bare Ir(111) substrate, ordered monolayer of C6H6O (R-OH → RO* + ½ H2, R = phenyl) by optB88-vdW on rev-vdW-DF2 geometries (remark: not checked against measurements; a thicker slab probably binds a little more strongly; a small difference, which magnifies errors; at one density or more, a ring has leant over, and binds through its carbons) -> differential reaction energy per molecule from 3.93 to 4.49 molecules/nm² (negative = favorable) 2.7 eV
bare Al(111), ordered monolayer of the carboxylic acid C8H8O2 (R-COOH → RCOO* + ½ H2, R = benzyl) by BEEF-vdW on rev-vdW-DF2 geometries (remark: not checked against measurements; a thicker slab binds a little more weakly; a small difference, which magnifies errors) -> differential reaction energy per molecule from 3.63 to 4.15 molecules/nm² (negative = favorable) 0.1 eV, differential reaction energy per molecule from 4.15 to 4.84 molecules/nm² (negative = favorable) -1.3 eV